Formula  Space group  Case  Method  Remark  Result
Bi2 O1 Sr3  Pbam  -  HSE06  -  calculated direct gap Eg^dir 0.28 eV
SrCa3O4  Pm-3m  -  HSE06  -  calculated direct gap Eg^dir 5.02 eV; calculated band gap with SOC 4.98 eV
Co4 Dy1 In1  F-43m  -  r2SCAN  -  volume 14.7 Å3/atom
Ac2 Sn4 Sr3  P21/c  -  r²SCAN+rVV10  -  net magnetic moment μ 0.00 μB/atom
Ba3 Bi7 Pd2  Cmmm  -  r²SCAN+rVV10  -  crystallographic density Dx 9.15 g/cm3; formation energy with respect to competing phases 42 meV/atom; crystal binding energy relative to isolated atoms 3.46 eV/atom; N(EF) 0.57 per eV per atom
ordered Ba0.5Ca0.5O  R-3m  -  r2SCAN  -  E_form -2.89 eV/atom
RbCdCl3  Pnma  (111) surface  r²SCAN+rVV10  -  surface energy per unit area 0.34 J/m2
Bi15 O56 Sb1 Zr16  R-3m  -  r2SCAN  with spin-orbit coupling  formation energy with respect to competing phases 98 meV/atom
(11-21)-oriented Cu3 Er1 Se3 surface  P-31m  -  r2SCAN  -  surface energy per unit area 0.35 J/m2
K2 Mg1 Mo1 O10 P2  P1  -  HSE06  -  calculated energy gap 3.81 eV
(21-30)-oriented Al1 N1 Zr2 surface  P63/mmc  -  r2SCAN  -  surface energy per unit area 1.86 J/m2
(1 0 0)-oriented Os4 Sc11 surface  Fm-3m  -  r2SCAN  -  surface energy per unit area 1.63 J/m2
Na2BeB2O5  C2/c  -  r²SCAN+rVV10  -  electron band mass 0.56 mₑ
I1 Ni2 Te4  C2  -  r²SCAN+rVV10  -  volume 26.1 Å3/atom
(0 0 1)-oriented YTOS surface  I4/mmm  -  r2SCAN  -  ionization potential 6.95 eV
Er2 I2 O5 Ra3  I4/mmm  -  r2SCAN  -  E_form -3.06 eV/atom
Zr2Mn3Os  P63/mmc  -  r2SCAN  -  E_form -0.32 eV/atom
(1 0 0)-oriented Bi3 In1 O16 Ta4 surface  P2  against: CdTe  r²SCAN+rVV10  -  semilocal IP 5.39 eV; semilocal EA 2.17 eV
defect chalcopyrite HgGa2Se4  I-4  -  DD-RSH-CAM with spin-orbit coupling  -  calculated difference between the lowest direct and fundamental band gaps (E_dir − Eg) in DD-RSH-CAM 0.00 eV
Aurivillius-phase calcium bismuth tantalate  Cmc21  -  HSEsol  -  calculated direct gap Eg^dir 4.20 eV; calculated band gap with SOC 4.03 eV; crystallographic density Dx 8.76 g/cm3; formation energy with respect to competing phases -26 meV/atom
Ga1 Li1 Mg6 O8  Fm-3m  -  HSE06  -  calculated energy gap 6.28 eV
(0001)-oriented Ti2ZnN MAX phase surface  -  -  r2SCAN  -  surface energy per unit area 1.96 J/m2
(0 0 1)-oriented Mg2 O5 Sr3 surface  Immm  -  r2SCAN  -  ionization potential 3.60 eV
Co3 Li2 Nb1 O8  P63mc  -  r²SCAN+rVV10  -  incompressibility 190 GPa